compound  symmetry  theory  indium electric field gradient (V$_{zz}$) [×10²¹ V/m²]  η$_{Q}$(In)  magnitude of C$_{Q}$(In) [MHz]  highest In NQR frequency [MHz]
Rb5InPb8  R-3m  r2SCAN meta-GGA  -10.4  0.00  194  32.3